{"compound": "monoclinic Ga2O3", "system": "vanadium-on-Ga substitution, 6-fold O-coordinated Ga site, mean distance 2.00 Å, total magnetic moment 0 μB for q = +2 and 1 μB for q = +1, metastable configuration for q = +2", "method": "HSE06 + one-dimensional multiphonon theory", "remark": "other routes probably dominate; depends on where the coupling is taken; such values missed their lab check badly, and real capture can be far faster", "direct MPE electron capture cross section at 300 K (initial charge +2) [cm²]": 3.9e-23, "direct MPE electron capture cross section at 150 K (initial charge +2) [cm²]": 2.9e-24, "direct MPE electron capture cross section at 450 K (initial charge +2) [cm²]": 5.6e-22, "C_n (300 K, direct multiphonon capture, defect charge q = +2 before capture) [cm³/s]": 8.9e-16, "E_σ for electron capture near 300 K, initial charge state q = +2 [eV]": 0.15}
{"compound": "β-Si3N4", "space_group": "P63/m", "system": "Ti on Si's site next to interstitial H, net spin 1 μB at charge 0 and 0 μB at charge -1, in a metastable form at charge 0", "method": "HISS + one-dimensional multiphonon theory with HSE06 coupling", "remark": "a lower electronic state was found; one vibration describes it poorly; near or past the s-wave limit, so it only shows fast capture; such values missed their lab check badly, and real capture can be far faster", "direct MPE electron capture cross section at 300 K (initial charge 0) [cm²]": 7.2e-14}
{"compound": "wurtzite GaN", "space_group": "P63mc", "system": "Be on Ga's site next to a vacancy of Ga, net spin 1 μB at charge +1 and 0 μB at charge 0, in a metastable form at charge 0", "method": "HISS + one-dimensional multiphonon theory with HSE06 coupling", "remark": "the same atoms are lower as another defect; other routes probably dominate; such values missed their lab check badly, and real capture can be far faster", "direct MPE electron capture cross section at 300 K (initial charge +1) [cm²]": 6e-20}
{"compound": "4H-SiC", "space_group": "P6_3mc, hexagonal", "system": "vacancy–B defect pair (V_Si–B_C), C(h) and Si(h) sites, M = 0 μB (q = +1) and 1 μB (q = 0)", "method": "DD-r2SCAN + one-dimensional multiphonon theory with HSE06 coupling", "remark": "one charge is never the lowest (negative U); the same atoms are lower as another defect; the spin is unsure; it has rearranged away from the named sites; the carrier changes its orbital on the way; from an extrapolated curve; such values missed their lab check badly, and real capture can be far faster", "direct MPE electron capture cross section at 300 K (initial charge +1) [cm²]": 1.5e-15}
{"compound": "rutile TiO2", "system": "Ti vacancy (V_Ti), total magnetic moment 2 μB for q = 0 and 1 μB for q = -1", "method": "HSE06 + one-dimensional multiphonon theory", "remark": "one charge is never the lowest (negative U); one vibration describes it poorly; depends on the cell's size; the host also self-traps holes; from an extrapolated curve; other routes probably dominate; such values missed their lab check badly, and real capture can be far faster", "hole trapping cross-section at 300 K, direct multiphonon mechanism, trap charge -1 before capture [cm²]": 7.4e-15, "hole trapping cross-section at 150 K, direct multiphonon mechanism, trap charge -1 before capture [cm²]": 1.3e-14, "hole trapping cross-section at 450 K, direct multiphonon mechanism, trap charge -1 before capture [cm²]": 5.3e-15, "nonradiative hole capture coefficient at 300 K, direct multiphonon emission, for a centre initially in charge state -1 [cm³/s]": 5.3e-08, "local Arrhenius activation energy of the cross-section for capturing a hole at charge -1, near 300 K [eV]": -0.02}